## SnGe2C3Si2 (P1), under biaxial strain of +2.4% in the (001) plane, other dimensions fixed
r2SCAN0 results
theoretical smallest valence-to-conduction band gap at the same k-point: 1.297 eV